Task: estimate the HSE06+D3 result for C6H7NS3 [P2_1/m, no. 11] (remark: doubtful).
Answer: directionally averaged hole effective mass (harmonic mean) 1.855 m₀

Q: What does vdW-DF give for RuO4 [C2/c] (-3% biaxial strain in the (100) plane, other dimensions held) (remark: doubtful)?
A: The directionally averaged hole effective mass (harmonic mean) is 2.241 m₀.

Q: What does DFT-PBEsol give for Sc4Cu2AsPSe4 [C222, no. 21]?
A: The directionally averaged hole effective mass (harmonic mean) is 0.893 m₀.

Task: estimate the DFT (r2SCAN) result for Bi4PtNi3Ti3 [Cm, no. 8].
Answer: directionally averaged hole effective mass (harmonic mean) 0.720 m₀

Task: estimate the rVV10 result for CSe2 [Pbcn, no. 60] (remark: doubtful).
Answer: directionally averaged hole effective mass (harmonic mean) 0.661 m₀

Q: What does HLE17 give for ZrMg2GeO6 [R3, no. 146] (remark: doubtful)?
A: The directionally averaged hole effective mass (harmonic mean) is 3.214 m₀.

Task: estimate the LMBJ result for HfBaSb2O8 [C2/m, no. 12] (remark: doubtful).
Answer: directionally averaged hole effective mass (harmonic mean) 6.121 m₀

Q: What does mBJ give for Sc2MgO4 [Cmce, no. 64] (remark: doubtful)?
A: The directionally averaged hole effective mass (harmonic mean) is 2.574 m₀.

Q: What does r²SCAN+D3(BJ) give for C14Cl8S2 [P2_1/c, no. 14]?
A: The directionally averaged hole effective mass (harmonic mean) is 2.080 m₀.

Q: What does r²SCAN+D3(BJ) give for C2H6N4Se2 [P21/c] (at 3 GPa) (remark: doubtful: two programs disagree under rVV10)?
A: The directionally averaged hole effective mass (harmonic mean) is 1.300 m₀.

Q: What does OFR2 give for K4Cd4As2BiSb [I4mm] (remark: doubtful: the gap is so narrow that the bands may be inverted)?
A: The directionally averaged hole effective mass (harmonic mean) is 0.114 m₀.

Q: What does DFT (r2SCAN) give for SnBrCl [Cmmm, no. 65]?
A: The directionally averaged hole effective mass (harmonic mean) is 0.665 m₀.